Simulation summary

Compound	Symmetry	Functional	Result	measured
AcCuZnP$_{2}$	P3m1, no. 156	DFT-r2SCAN	V/N 20.6 Å³/atom	-
cubic perovskite KMnF3	Pm-3m	r2SCAN+U	stiffness coefficient c$_{11}$ 128 GPa; stiffness coefficient c$_{12}$ 39.6 GPa; stiffness coefficient c$_{44}$ 25.0 GPa	C11 114.6 GPa (cubic, single crystal, Brillouin scattering), C12 40.5 GPa (cubic, single crystal, Brillouin scattering), C44 25.6 GPa (cubic, single crystal, Brillouin scattering)
SrCrTi(PO$_{4}$)$_{3}$	R3c, no. 161	r2SCAN+U	2p-projected electron count per O site in the occupied bands 5.0; band center ε_2p − E$_{VBM}$ of occupied O states -3.48 eV	-
Sc$_{6}$Sn$_{2}$B	Fm-3m, no. 225	DFT-r2SCAN	reflectance at a wavelength of 450 nm 45 %; reflectance at a wavelength of 550 nm 49 %; reflectance at a wavelength of 633 nm 48 %; reflectance at a wavelength of 650 nm 49 %	-
PdPtCuAu	P4mm, no. 99	DFT-r2SCAN	density of states at the Fermi level 0.59 per eV per atom	-
Nb$_{2}$CrCo$_{3}$	R-3m, no. 166	DFT-r2SCAN	Nb 4d partial density of states at the Fermi level per eV per Nb atom 0.89; Cr 3d partial density of states at the Fermi level per eV per Cr atom 0.82; Co 3d partial density of states at the Fermi level per eV per Co atom 0.87	-
YbSbO$_{3}$	R-3, no. 148	DFT-r2SCAN	c-axis electron effective mass 26 m_0	-
Co$_{4}$ZnGa$_{5}$	P4/mmm, no. 123	DFT-r2SCAN	closest Co–Ga contact distance 2.44 Å; closest Zn–Ga contact distance 2.68 Å	-